## tetragonal S₂Sr [No. 139]
r2SCAN meta-GGA results
hole mass (harmonic mean over directions): 0.891 m_e

## Hf6Ni16Sn6Ge [Fm-3m]
DFT (PBE) results
energy of formation: -0.38 eV per atom

## monoclinic ordered InSb₀.₄As₀.₆ [No. 5]
vdW-DF-cx results
energy of formation: -0.10 eV per atom

## tetragonal CoLa₂O₆Si [No. 123]
DFT (PBEsol) results
density of states within about 0.2 eV of the Fermi level: 0.240 states/eV per atom
spin polarisation near the Fermi level: -71.81 %

## cubic Li₃Te₃Tl [No. 221], (111)-plane biaxial strain: +0.5%
DFT (PBE) results
volume: 31.3 Å³ per atom

## orthorhombic AlInO₄Zn [No. 74], +1.12% [100]/[001] shear strain
PET-OMAD-S (machine-learned potential) results
energy relative to the unstrained cell: 0.452 meV/atom
shear stress: 1.147 GPa

## orthorhombic N₂TaW [No. 44]
WC results
remark: doubtful: it includes the strain energy of another functional's geometry
energy of formation: -1.06 eV per atom

## Ti2CN [R-3m]
DFT (PBEsol) results
volume: 9.6 Å³ per atom

## CuAu-ordered In₀.₅Ga₀.₅Sb, +2.4% [100] uniaxial strain
DFT (PBE) results
remark: without LO-TO splitting
top optical phonon: 195 cm⁻¹

## tetragonal AsHLi₄ [No. 88], -0.75% [001] uniaxial strain
r2SCAN+D3(BJ)-ATM results
static permittivity: 19.1

## BiSBr, sheet
HSEsol results
calculated smallest direct gap: 2.321 eV

## γ-HTi [No. 131], (001)-plane biaxial strain: -1.2%
TPSS results
mean Fermi velocity: 2.629 10⁵ m/s